formula & symmetry & theory & result \\
\hline
ordered In$_{0.25}$Ga$_{0.5}$Al$_{0.25}$P & P3m1 & HSE06 & density 3.876 g/cm³; mean distance to the nearest neighbour 2.390 Å; lattice constant a 3.930 Å; lattice constant c 12.98 Å; mean distance from the P site to its 4 nearest neighbours 2.417 Å \\
ordered Ga$_{0.625}$Al$_{0.375}$Sb & R3m & r²SCAN & formation energy -0.24 eV/atom \\